According to r2SCAN+rVV10, Ca11Te9Cl4 in R-3m has a density of 3.96 g/cm³, an energy above competing phases of 13 meV/atom and a cohesive energy of 4.29 eV/atom.
According to PET-MAD, by classical dynamics, the rubidium calcium hydride Rb3CaH5 in P4/mmm (element: H, temperature: 600, vacancies: 2) (remark: an upper limit) has a log10 of H's tracer diffusion coefficient (or its upper limit) at 600 K with 2% of its sites empty, in dynamics under a universal potential of -6.70 cm²/s and a log10 of H's ionic conductivity (or its upper limit) at 600 K with 2% of its sites empty, in dynamics under a universal potential of -1.68 S/cm.
At the r2SCAN level, SnS, doped with 10^18.5 cm⁻³ Na, grown at 300 °C with anion share 1 and 10^−2 bar of hydrogen, annealed at 250 °C (remark: hydrogen from H2 or its compound with the anion, whichever gives it the lower chemical potential; an upper limit) shows a log10 of the compensating charge per cm³ of 12.
At the r2SCAN meta-GGA level, AcAl11SiO17N2 in Cmc21 shows a binding energy of a hydrogen-like donor of 56.76 meV, an orbital radius of a hydrogen-like donor of 11.3 Å and a static permittivity that screens a point charge of 11.2.
According to r2SCAN ΔSCF with a full core hole, a surface with H3CO–Si(O)(O)–O–Si–Br dimers at a strain of +1% has a O 1s shift of 0.10 eV and a Si 2p shift of the right atom of 1.67 eV.
At the HSE (25% exact exchange in Si, 33% in Ge) defect energies with mass action level, gallium-doped germanium grown at 900 °C with a dopant concentration of 10^20 cm⁻³ shows a log10 of the holes per cm³ of 20.00 and a supersaturation of -0.511 eV.
According to r2SCAN meta-GGA, SnSi4O(AsO4)6 in R-3c has a formation energy of -1.85 eV per atom.
At the r2SCAN meta-GGA level, a (10-12)-oriented surface of NbAu2 intermetallic in P6/mmm shows a surface energy of 1.72 J/m².
According to r2SCAN meta-GGA, the cesium cadmium oxide Cs4CdO3 in C2/c has a volume of 28.3 Å³ per atom.
According to r2SCAN+rVV10, RbI4 in P21/c (no spin) has a density of 4.23 g/cm³ and a cohesive energy of 1.99 eV/atom.
According to r2SCAN meta-GGA, HfCl2F2 in I4/mmm has a calculated least direct gap of 3.73 eV.
According to r2SCAN meta-GGA, the (201) surface of Hf3P2 in Pnma has a surface energy of 1.92 J/m².